When PbSWO6 (P3) (at the lattice parameters of BaSWO6) is calculated with HSE06 (remark: without LO-TO splitting), the highest optical phonon frequency at Γ is 1023 cm^-1.
We ran PET-MAD-S 1.6 (machine-learned potential) on wurtzite-kesterite SnZnAg2S4 (remark: without LO-TO splitting) and found that its highest optical phonon frequency at Γ is 336 cm^-1.